Calculated properties

MnNiCu₂ [P4/mmm, #123] by r²SCAN -> spectral width of the hyperbolic regime 0.00 eV, interband ε2 averaged over 800–2500 nm 26
MgSc2S3 [P-3m1] by r²SCAN -> spectral width of the hyperbolic regime 0.96 eV, interband ε2 averaged over 800–2500 nm 7.5
BaSrCa₂Pd [P4/mmm, #123] by r²SCAN -> spectral width of the hyperbolic regime 0.00 eV, interband ε2 averaged over 800–2500 nm 24
CrPt₅Sb [P4/mmm, #123] by r²SCAN -> spectral width of the hyperbolic regime 0.00 eV, interband ε2 averaged over 800–2500 nm 40
Ca₃Au₂Al₉ [Immm, #71] by r²SCAN -> spectral width of the hyperbolic regime 0.00 eV, interband ε2 averaged over 800–2500 nm 34
Ni₂InSn₂ [Pmmn, #59] by r²SCAN -> spectral width of the hyperbolic regime 0.00 eV, interband ε2 averaged over 800–2500 nm 41
BaCa2MgPd [P4/mmm] by r²SCAN -> spectral width of the hyperbolic regime 0.00 eV, interband ε2 averaged over 800–2500 nm 24
Sr2Mg2Zn [C2/c] by r²SCAN -> spectral width of the hyperbolic regime 0.00 eV, interband ε2 averaged over 800–2500 nm 38
LaIrPdSn₂ [P2₁/m, #11] by r²SCAN -> spectral width of the hyperbolic regime 0.00 eV, interband ε2 averaged over 800–2500 nm 39
La2Pt3Al4Si2 [Cmmm] by r²SCAN -> spectral width of the hyperbolic regime 0.00 eV, interband ε2 averaged over 800–2500 nm 35
Ba₂Au₆SnSi [R3̄m, #166] by r²SCAN -> spectral width of the hyperbolic regime 0.00 eV, interband ε2 averaged over 800–2500 nm 38
NdCo2Si2 [I4/mmm] by r²SCAN -> spectral width of the hyperbolic regime 0.00 eV, interband ε2 averaged over 800–2500 nm 26
La2Ni5Zn5 [Pmmm] by r²SCAN -> spectral width of the hyperbolic regime 0.00 eV, interband ε2 averaged over 800–2500 nm 39
ScNi3Zn9 [C2/m] by r²SCAN -> spectral width of the hyperbolic regime 0.00 eV, interband ε2 averaged over 800–2500 nm 49
CuInGa [P4/nmm, #129] by r²SCAN -> spectral width of the hyperbolic regime 0.00 eV, interband ε2 averaged over 800–2500 nm 35
Y₂Au₄InGa₃ [P4̄m2, #115] by r²SCAN -> spectral width of the hyperbolic regime 0.00 eV, interband ε2 averaged over 800–2500 nm 27
LaIr4Ga [P6/mmm] by r²SCAN -> spectral width of the hyperbolic regime 0.00 eV, interband ε2 averaged over 800–2500 nm 53
Ba₆As₃O₂ [I4/mmm, #139] by r2SCAN+rVV10 -> spectral width of the hyperbolic regime 0.00 eV, interband ε2 averaged over 800–2500 nm 3.4
SbTe₃ [Pmmm, #47] by r2SCAN+rVV10 -> spectral width of the hyperbolic regime 0.01 eV, interband ε2 averaged over 800–2500 nm 50
Ca₈RhAu₂ [C2/m, #12] by r²SCAN -> spectral width of the hyperbolic regime 0.00 eV, interband ε2 averaged over 800–2500 nm 29
ScFeOs [Imma, #74] by r²SCAN -> spectral width of the hyperbolic regime 0.00 eV, interband ε2 averaged over 800–2500 nm 39
Ca₃Ta₃NbN₈ [R3̄m, #166] by r²SCAN -> spectral width of the hyperbolic regime 0.04 eV, interband ε2 averaged over 800–2500 nm 4.3
Sr₂CaSn₆ [C2/m, #12] by r²SCAN -> spectral width of the hyperbolic regime 0.00 eV, interband ε2 averaged over 800–2500 nm 33
LaMgZn₁₇ [R3m, #160] by r²SCAN -> spectral width of the hyperbolic regime 0.00 eV, interband ε2 averaged over 800–2500 nm 78